- Al8Ti24C15P (P3m1): r2SCAN length of lattice vector a 6.191 Å, length of lattice vector c 18.66 Å
- MoWSSe3 (P2/m), As atom occupying a Se lattice site (site 3 of 3), substituted fraction x = 1/12: r2SCAN+D3(BJ) length of lattice vector a 5.673 Å, lattice constant b 3.277 Å, length of lattice vector c 12.72 Å, average distance from the dopant site to its 3 nearest neighbors 2.529 Å, change in average atomic volume -0.741 %